Computed values

| compound | space group | system | functional | remark | result |
|---|---|---|---|---|---|
| TaSi₅C₆ | P3m1, No. 156 | -0.8% biaxial strain in the (11-20) plane | GGA-PBEsol | - | mean density of states in a window of roughly ±0.4 eV centred on EF 0.181 states/eV per atom; strain-induced change in total energy 2.294 meV per atom; ⟨σ∥⟩ (tension positive) -4.159 GPa |
| Ti₃VO₈ | P4̄m2, No. 115 | +1.5% uniaxial strain along [001] | GGA-PBE | doubtful: the average over energy may be far from the value at the Fermi level itself, and can even change the other way | mean density of states in a window of roughly ±0.4 eV centred on EF 0.242 states/eV per atom; spin polarization near the Fermi level 88.98 % |
| Hf₃Ti₅N₈ | P4/mmm, No. 123 | - | GGA-PBE | - | mean density of states in a window of roughly ±0.4 eV centred on EF 0.426 states/eV per atom; energy relative to the ordered Pmmm structure 1.377 meV per atom |
| MoCrSb₄ | P2/m, No. 10 | -1% biaxial strain in the (001) plane | GGA-PBEsol | - | mean density of states in a window of roughly ±0.4 eV centred on EF 0.800 states/eV per atom; maximum local spin moment 2.505 μB; strain-induced change in total energy 2.363 meV per atom; ⟨σ∥⟩ (tension positive) -1.581 GPa |
| LaOs4Sb12 | Im-3 | at 8 GPa | r2SCAN+SOC | doubtful | mean density of states in a window of roughly ±0.4 eV centred on EF 0.293 states/eV per atom |
| HfVO₄ | Pc, No. 7 | at 4 GPa | GGA-PBE | - | mean density of states in a window of roughly ±0.4 eV centred on EF 0.334 states/eV per atom; spin polarization near the Fermi level 99.42 %; maximum local spin moment 0.971 μB |
| VSn₃S₈ | P2/m, No. 10 | +1.5% uniaxial strain along [100] | LDA | - | mean density of states in a window of roughly ±0.4 eV centred on EF 0.356 states/eV per atom; spin polarization near the Fermi level 35.89 %; maximum local spin moment 0.701 μB |
| Pt3Ni5Si4 | P3m1 | - | GGA-PBE | - | mean density of states in a window of roughly ±0.4 eV centred on EF 0.419 states/eV per atom |
| Hf3NbO8 | Cmmm | - | GGA-PBEsol | doubtful | mean density of states in a window of roughly ±0.4 eV centred on EF 0.336 states/eV per atom |
| Ti₄S₅Se₃ | P3m1, No. 156 | P3m1 order with 30% unlike pairs | LDA | - | mean density of states in a window of roughly ±0.4 eV centred on EF 0.442 states/eV per atom |
| CuSe | Cmcm, No. 63 | +1.5% uniaxial strain along [001] | GGA-PBE | - | mean density of states in a window of roughly ±0.4 eV centred on EF 0.374 states/eV per atom; strain-induced change in total energy 1.315 meV per atom; applied uniaxial stress (σ > 0 for tension) 1.448 GPa |
| HfMgZn₄ | Pmma, No. 51 | - | GGA-PBE | - | mean density of states in a window of roughly ±0.4 eV centred on EF 0.494 states/eV per atom |
| Ti₂IrNiSi₂ | Pmn2₁, No. 31 | - | LDA | - | mean density of states in a window of roughly ±0.4 eV centred on EF 0.654 states/eV per atom |
| P | Cmce | - | r2SCAN+D3(BJ) | - | mean density of states in a window of roughly ±0.4 eV centred on EF 0.030 states/eV per atom |
| ZrTi3Si4 | P21/m | +0.75% uniaxial strain along [010] | GGA-PBEsol | doubtful: the average over energy may be far from the value at the Fermi level itself, and can even change the other way | mean density of states in a window of roughly ±0.4 eV centred on EF 0.385 states/eV per atom |
| Ti₃Ta₃Al₂C₄ | P3̄m1, No. 164 | +0.8% biaxial strain in the (11-20) plane | GGA-PBE | - | mean density of states in a window of roughly ±0.4 eV centred on EF 0.296 states/eV per atom; strain-induced change in total energy 1.804 meV per atom; ⟨σ∥⟩ (tension positive) 3.206 GPa |